Cs2VF4 (I4/mmm) by HSE06 (remark: not the ground state) -> average volume per atom 20 A^3/atom
(112̄0)-oriented trigonal Y₃GeTe₂ surface (P3̄m1, no. 164), thickness t = 8.5 Å by r2SCAN+SOC -> vacuum work function 3.3 eV